First-principles data

[r2SCAN] Hf₂Si₄TiW (space group Pmmm), under 12 GPa pressure: DOS near E_F (about ±0.2 eV) = 0.470 states/eV per atom